Computed values

Q: What does PBEsol (partly with r2SCAN force constants) + T-matrix and Boltzmann transport give for a ruthenium-on-gallium substitution in α-gallium nitride (charge +1, no free-carrier scattering, 1e20 defects/cm³, 300 K, relaxation-time approximation) (remark: the same calculation in r2SCAN missed its lab check on dopants that give free carriers; the defect's scattering is probably a little low; from a small supercell, whose images affect the defect strongly)?
A: The cut-off frequency below which phonon modes account for 50% of the lattice heat conduction is 2.1 THz and the phonon MFP at 50% thermal conductivity accumulation is 780 nm.

Task: estimate the HSE06 (partly with r2SCAN force constants) + T-matrix and Boltzmann transport result for a nickel-on-carbon substitution in 4H-silicon carbide (4H polytype, quasi-cubic (k) C site, charge +2, Ni relaxed off the site, like an interstitial beside a vacancy, no free-carrier scattering, 1e20 defects/cm³, 300 K, relaxation-time approximation) (remark: the same calculation in r2SCAN missed its lab check on dopants that give free carriers; the defect's scattering is probably a little low; from a small supercell, whose images affect the defect strongly).
Answer: cut-off frequency below which phonon modes account for 50% of the lattice heat conduction 2.1 THz and phonon MFP at 50% thermal conductivity accumulation 1800 nm

Q: What does HSE06 (partly with r2SCAN force constants) + T-matrix and Boltzmann transport give for an antimony-on-gallium substitution in zinc blende gallium phosphide (charge +2, no free-carrier scattering, 1e20 defects/cm³, 300 K, relaxation-time approximation) (remark: the same calculation in r2SCAN missed its lab check on dopants that give free carriers; the defect's scattering is probably a little low)?
A: The cut-off frequency below which phonon modes account for 50% of the lattice heat conduction is 1.8 THz and the phonon MFP at 50% thermal conductivity accumulation is 650 nm.

Q: What does PBEsol (partly with r2SCAN force constants) + T-matrix and Boltzmann transport give for a gadolinium-on-gallium substitution in zinc blende gallium arsenide (neutral, 1e20 defects/cm³, 300 K, relaxation-time approximation) (remark: the same calculation in r2SCAN missed its lab check; from a small supercell, whose images affect the defect strongly)?
A: The cut-off frequency below which phonon modes account for 50% of the lattice heat conduction is 2.0 THz and the phonon MFP at 50% thermal conductivity accumulation is 76 nm.

Q: What does PBEsol (partly with r2SCAN force constants) + T-matrix and Boltzmann transport give for N on Ge's site in diamond-cubic Ge (space group Fd-3m) (charge -1, no free-carrier scattering, 1e20 defects/cm³, 300 K, relaxation-time approximation) (remark: the same calculation in r2SCAN missed its lab check on dopants that give free carriers; from a small supercell, whose images affect the defect strongly; the host's gap nearly or wholly closes in this functional; the force constants are rough)?
A: The cut-off frequency below which phonon modes account for 50% of the lattice heat conduction is 1.1 THz and the phonon MFP at 50% thermal conductivity accumulation is 590 nm.

Q: What does HSE06 (partly with r2SCAN force constants) + T-matrix and Boltzmann transport give for an yttrium-on-indium substitution in zinc blende indium arsenide (neutral, 1e20 defects/cm³, 300 K, relaxation-time approximation) (remark: the same calculation in r2SCAN missed its lab check)?
A: The cut-off frequency below which phonon modes account for 50% of the lattice heat conduction is 0.98 THz and the phonon MFP at 50% thermal conductivity accumulation is 300 nm.

Q: What does PBEsol (partly with r2SCAN force constants) + T-matrix and Boltzmann transport give for V_Ge in argutite (germanium dioxide) (charge -4, no free-carrier scattering, 1e20 defects/cm³, 300 K, relaxation-time approximation) (remark: the same calculation in r2SCAN missed its lab check on dopants that give free carriers; the defect's scattering is probably a little low; the change in the bonds probably reaches beyond the atoms calculated; a lower structure may have been missed; this charge state may not be the stable one)?
A: The cut-off frequency below which phonon modes account for 50% of the lattice heat conduction is 3.1 THz and the phonon MFP at 50% thermal conductivity accumulation is 57 nm.

Task: estimate the r2SCAN + T-matrix and Boltzmann transport result for N on O's site in MgO (space group Fm-3m) (neutral, 1 unpaired electron, 1e20 defects/cm³, 300 K, relaxation-time approximation) (remark: this method missed its lab check; leaves out scattering by the defect's spin or reorientation; the change in the bonds probably reaches beyond the atoms calculated).
Answer: cut-off frequency below which phonon modes account for 50% of the lattice heat conduction 6.3 THz and phonon MFP at 50% thermal conductivity accumulation 27 nm

Task: estimate the r2SCAN + T-matrix and Boltzmann transport result for a phosphorus-on-arsenic substitution in cubic boron arsenide (space group No. 216) (neutral, 1e20 defects/cm³, 300 K, relaxation-time approximation) (remark: this method missed its lab check).
Answer: cut-off frequency below which phonon modes account for 50% of the lattice heat conduction 3.9 THz and phonon MFP at 50% thermal conductivity accumulation 380 nm

Q: What does r2SCAN + T-matrix and Boltzmann transport give for La on C's site in C (space group Fd-3m) (charge +1, no free-carrier scattering, 1e20 defects/cm³, 300 K, relaxation-time approximation) (remark: this method missed its lab check on dopants that give free carriers)?
A: The cut-off frequency below which phonon modes account for 50% of the lattice heat conduction is 12 THz and the phonon MFP at 50% thermal conductivity accumulation is 110 nm.

Task: estimate the HSE06 (partly with r2SCAN force constants) + T-matrix and Boltzmann transport result for a scandium-on-tin substitution in rutile tin dioxide (space group No. 136) (charge -1, no free-carrier scattering, 1e20 defects/cm³, 300 K, relaxation-time approximation) (remark: the same calculation in r2SCAN missed its lab check on dopants that give free carriers; the defect's scattering is probably a little low).
Answer: cut-off frequency below which phonon modes account for 50% of the lattice heat conduction 2.8 THz and phonon MFP at 50% thermal conductivity accumulation 84 nm

Q: What does HSE06 (partly with r2SCAN force constants) + T-matrix and Boltzmann transport give for a bismuth-on-aluminum substitution in wurtzite aluminum nitride (space group No. 186) (neutral, 1e20 defects/cm³, 300 K, relaxation-time approximation) (remark: the same calculation in r2SCAN missed its lab check)?
A: The cut-off frequency below which phonon modes account for 50% of the lattice heat conduction is 7.1 THz and the phonon MFP at 50% thermal conductivity accumulation is 44 nm.